Simulation summary

amorphous SiO₂ with 4.1 OH/nm², band of the O-C stretch of CH2 bonded to C and O (mixed with the C-C stretch of CH3 bonded to C; one mode per cell) at the reacting site after the step O-H* + SiMe3(OEt) → O-SiMe2(OEt)* + CH4, 1.5 nm² per periodic cell; r²SCAN+rVV10 (remark: such values missed their lab check in r2SCAN+rVV10; one small patch, and a learned potential made the glass; the product may have lower forms); harmonic wavenumber 1043 cm-1